Simulation summary

| crystal | space group | case | lab value | functional | result |
|---|---|---|---|---|---|
| NdAg2Zn2(AsO4)3 | I4_1/acd | - | - | DFT-r2SCAN | B_0 121 GPa |
| ZrI2 | P6_3/mmc | start: r²SCAN | ZrI2 (α (β-MoTe2 type), P21/m): band gap = 0.1 eV (approximate, electrical) | GW (G0W0@r2SCAN) | computed VBM–CBM gap 0.76 eV |